Calculations on HCOO on Rh(211) (1.07 nm² cell) with r2SCAN+rVV10//rev-vdW-DF2 (remark: the slab's lower magnetic state isn't used) yield an average formation energy ΔE$_{form}$ per adsorbed species at 7.5 adsorbates/nm², with gaseous H$_{2}$O, CH$_{4}$ and H$_{2}$ as references of 1.28 eV, an average formation energy ΔE$_{form}$ per adsorbed species at 8.4 adsorbates/nm², with gaseous H$_{2}$O, CH$_{4}$ and H$_{2}$ as references of 1.44 eV, an average formation energy ΔE$_{form}$ per adsorbed species at 9.4 adsorbates/nm², with gaseous H$_{2}$O, CH$_{4}$ and H$_{2}$ as references of 1.70 eV and an average formation energy ΔE$_{form}$ per adsorbed species at 11.2 adsorbates/nm², with gaseous H$_{2}$O, CH$_{4}$ and H$_{2}$ as references of 2.04 eV. With DFT (PBEsol), we obtain for wurtzite AlN with 8.33% Y on the cation sublattice ((0001) film at +3% biaxial strain, one quasi-random Al44Y4N48 cell) (remark: not checked against measurements) a longitudinal sound velocity v$_{33}$^D of 9.24 km s⁻¹. Calculations on the gas-phase reaction Ru(tmm)(CO)2 + Si(OOH)(OSiH3)3 → RuH(OOSi(OSiH3)3)(tmm)(CO)2 (second reactant: a molecular model of a hydroperoxide; surface modeled: silica; tmm: trimethylenemethane) with r2SCAN-D4//ωB97X-D3(BJ) (remark: not checked against measurements; the pair has a much lower bound form, so the molecule may stay on the site instead; a species has a lower, rearranged form) yield a heat of reaction ΔH at 298 K of -9.8 kJ mol⁻¹. Calculations on the reaction Si2H5* → SiH* + SiH4(g) (elimination from an adsorbed fragment; the group's SiH3 leaves with one of its own H atoms) at two bonded surface atoms (Si-Si2H5 and Si-H) on H/Si(110) surface, H-covered everywhere but the reaction site (1.25 nm² cell) with r2SCAN+rVV10 (remark: not checked against measurements) yield a ΔE$_{rxn}$ (separated products) of 2.15 eV. With PBE0-D3(BJ)//ωB97X-D3(BJ), we obtain for the gas-phase dissociation IrCp(thf) → IrCp + THF (thf: tetrahydrofuran) (remark: not checked against measurements; a ground state's spin is unsure) a bond strength (BDE, 0 K) of 1.18 eV. Calculations on the reaction Ru(EtCp)2 → C14H17Ru* + H* (by C-H scission; Ru(EtCp)2 = bis(ethylcyclopentadienyl)ruthenium) at a full inhibitor layer of bis(dimethylamino)dimethylsilane (bound by SiMe2(NMe2)2 → SiC6H17N2* + ½ H2; 2.0 per nm²), less one molecule per cell, on bare molybdenum(110) (1.54 nm² cell) with r2SCAN+rVV10 (remark: an unconfirmed saddle; the inhibitors move aside, over an unknown barrier) yield a QTAIM charge of the reacting Mo atom at the transition state of 0.23 e, a QTAIM charge of the reacting C atom at the transition state of -0.44 e and a QTAIM charge of the reacting H atom at the transition state of -0.15 e. Calculations on the potassium–lutetium neutral-atom pair in isolation (lowest electronic state found, head-on collision, by centre-of-mass energy) with scalar-relativistic MP2 (remark: not checked against measurements) yield a minimum approach distance at an energy of 1000 eV of 0.595 Å. Calculations on a Zn atom (bonded to 4 O at 1.94 to 2.02 Å) in amorphous indium gallium zinc oxide with an atomic ratio of In:Ga:Zn = 1:3:2 (defect-free, quenched sample 4) with r2SCAN with semicore states (remark: such values missed their lab check; a learned potential made the glass; the sign means little, as η is near 1) yield a zinc-67 quadrupolar coupling C_Q of -14.5 MHz. With scalar-relativistic r2SCAN, we obtain for the boron–cobalt neutral-atom pair in isolation (lowest electronic state found, spin-unrestricted) a N$_{α}$ − N$_{β}$ at R = 0.35 Å of 0.00, a N$_{α}$ − N$_{β}$ at R = 0.4 Å of 2, a N$_{α}$ − N$_{β}$ at R = 0.45 Å of 2, a N$_{α}$ − N$_{β}$ at R = 0.5 Å of 2, a N$_{α}$ − N$_{β}$ at R = 0.6 Å of 2 and a N$_{α}$ − N$_{β}$ at R = 0.8 Å of 0.00. With r2SCAN+rVV10, we obtain for a free-standing (110) film of 7 cation layers cut from zinc blende (F-43m) AlN (indexed on a 4.4 × 4.4 × 4.4 Å cell, bare) (remark: not checked against measurements) an avg. bond length of surface N (CN = 3) of 1.81 Å and an average Bader charge on surface N atoms bonded to 3 cations of -2.34 e. With harmonic transition-state theory on rev-vdW-DF2, we obtain for the reaction AlH(CH$_{3}$)$_{2}$Br(a) → AlH(CH$_{3}$)$_{2}$(a) + Br(a) on Al-terminated γ-TiAl(110) (remark: this method missed its lab check on barriers; a bond is so stretched that an adsorbate may be little more than its pieces; the barrier may be far too high, as the path may not begin at the reactant's lowest pose; an earlier saddle may be higher) a log10 k$_{fwd}$ (s⁻¹) at 200 °C of 7.7, a log10 k$_{fwd}$ (s⁻¹) at 300 °C of 8.7 and a log10 k$_{fwd}$ (s⁻¹) at 400 °C of 9.3. With r2SCAN+rVV10, we obtain for the reaction O-H* + SiMe3Cl → O-SiMe3* + HCl (first ligand exchange) on α-cristobalite SiO2(101) with 4.9 single silanols per nm² (1.63 nm² cell) a q$_{B}$(reacting O, TS) of -1.50 e, a q$_{B}$(reacting H, TS) of 0.63 e, a q$_{B}$(reacting Si, TS) of 2.88 e and a q$_{B}$(reacting Cl, TS) of -0.72 e. Calculations on the bimolecular gas-phase exchange ScCl$_{3}$ + SiH$_{2}$I$_{2}$ → ScCl$_{2}$I + SiH$_{2}$ClI with ωB97X-D3(BJ) yield a length of the newly formed Sc–I bond in the first product of 2.61 Å, a Mayer bond order (MBO) of the newly formed Sc–I bond in the first product of 1.16, a Hirshfeld charge q(Sc) in the first product of 0.62 e, a length of the newly formed Si–Cl bond in the second product of 2.04 Å, a Mayer bond order (MBO) of the newly formed Si–Cl bond in the second product of 1.18 and a net charge on Si in the second product from Hirshfeld population analysis of 0.30 e. Calculations on Rh$_{Ru}$ in CsCl-type ruthenium aluminide with RPBE (remark: not checked against measurements) yield an elastic dipole P, with P$_{ij}$ = P δ$_{ij}$ (positive for expansion of the host) of -0.2 eV. With transition-state theory on HSE06-D3(BJ)//r2SCAN+rVV10, we obtain for (dimethylamino)trimethylsilane adsorbed on a-Si$_{3}$N$_{4}$ with 4.3 NH$_{2}$/nm² and 4.3 NH/nm² (1.16 nm² cell, gas at 10 Pa) (remark: not checked against measurements; one patch of a glass that a learned potential made; the slab has a lower form) a log10 of the equilibrium site occupancy (fraction of sites) by the intact molecule at 250 °C, neglecting reactions of -7.2. With HSE06 on r2SCAN geometries, we obtain for an O atom (bonded to 1 In, 1 Ga and 1 Zn; 2.76 Å from the defect) at an O vacancy holding two H (charge +2; as one H on metal and a hydroxyl; the missing O was bonded to 2 In, 1 Ga and 1 Zn; nearest metals Zn at 2.0 Å, Ga at 2.1 Å, In at 2.5 Å, In at 2.9 Å and Ga at 3.2 Å) in amorphous indium gallium zinc oxide with an atomic ratio of In:Ga:Zn = 1:2:1 (remark: such values missed their lab check; a learned potential made the glass) a C_Q(¹⁷O) of 4.53 MHz. Calculations on Sr$_{C}$ in 3C-silicon carbide (F-43m, No. 216) (charge +4) with hybrid DFT (HSE06) (remark: from a small supercell, whose images affect the defect strongly; rough, as an atom is too loosely held to be harmonic) yield a Sr self-force constant (same in all directions) of 6.9 eV/Å². With RPBE on r2SCAN geometries, we obtain for substitutional Hf on the Ti site at a stacking fault on the (001) plane in titanium disilicide (Fddd, No. 70) (with a shift of 1/4[110], axes b < a < c) (remark: not checked against measurements) an E$_{seg}$ at the site nearest the fault plane, negative for binding of -0.043 eV and a minimum segregation energy among sites near the fault, negative if attractive of -0.061 eV. Calculations on Re adatom on free-standing graphene with a H-passivated six-atom pore (one ring missing), one H on each of the 6 rim atoms with HSE06+rVV10 on r2SCAN+rVV10 geometries (remark: the same calculation in r2SCAN+rVV10 missed its lab check) yield a relative energy of the pass-through transition state (zero: adatom on pristine sheet) of 0.25 eV. With DD-PBE0 on HSE06 geometries, we obtain for interstitial H next to interstitial H in monoclinic HfO2 (P21/c) (charge -1, spin 1/2, about Ci symmetry, nucleus: O with 3 Hf at 2.04 to 2.10 Å and 2 H at 2.10 to 2.30 Å, 2.1 Å from the atom with the most spin, mean of 2 alike) (remark: this charge is never the stable one) an isotropic hyperfine interaction with the oxygen-17 nucleus of -4.39 MHz, an anisotropic part b of the ¹⁷O hyperfine interaction (A∥ = a$_{iso}$ + 2b) of -1.41 MHz, an e²qQ/h for ¹⁷O of 1.12 MHz and a Voronoi spin population of the atom of 0.011 electrons. Calculations on C$_{O}$ in ordered Hf$_{0.5}$Zr$_{0.5}$O$_{2}$ (Pc, No. 7) (polar orthorhombic phase, Hf and Zr in alternate (001) planes, charge -1, spin 1/2, on the O site with 2 Hf and 2 Zr at a mean 2.19 Å, about C1 symmetry, nucleus: O with 2 Hf at 2.08 to 2.11 Å and 1 Zr at 2.14 Å, 4.27 Å from the atom with the most spin) with hybrid DFT (HSE06) (remark: this charge is never the stable one) yield a principal component of A(¹⁷O) with the smallest absolute value of -7.11 MHz, a ¹⁷O A-tensor eigenvalue of intermediate magnitude of -7.16 MHz, a ¹⁷O HFC principal value A$_{ii}$ (greatest in magnitude) of -15.2 MHz and a core contribution to the ¹⁷O Fermi contact term of 2.12 MHz. Calculations on an O atom (bonded to 2 In and 2 Ga; 3.33 Å from the defect) at interstitial H (charge -1; as H on metal; nearest metals In at 1.8 Å, Zn at 1.9 Å, Ga at 2.7 Å, In at 2.9 Å and In at 3.3 Å) in amorphous indium gallium zinc oxide with an atomic ratio of In:Ga:Zn = 3:1:1 with DFT (r2SCAN) (remark: such values missed their lab check; a learned potential made the glass; usually not the lowest form at this charge; the sign means little, as η is near 1) yield a C_Q(¹⁷O) of -1.55 MHz and a η (EFG) of 0.96. Calculations on Co$_{Ga}$ in monoclinic gallium oxide (charge +1, spin 1/2, on the Ga site with 6 O at a mean 2.00 Å, about Cs symmetry, nucleus: Ga with 4 O at 1.82 to 1.90 Å, 3.3 Å from the atom with the most spin) with PBEsol on HSE06 geometries (remark: the isotropic part lacks core polarization) yield an isotropic hf interaction constant a of ⁶⁹Ga of 7.58 MHz and an anisotropic part (A∥ − a$_{iso}$)/2 of the ⁶⁹Ga hyperfine interaction of 1.76 MHz. Calculations on adsorbed CF$_{3}$COOH on unpassivated Ge(100) with a p(2×2) buckled-dimer reconstruction (coverage 0.78 per nm², intact) with r2SCAN+rVV10 (remark: this method missed its lab check) yield a binding energy to the surface (negative if bound) of -0.96 eV.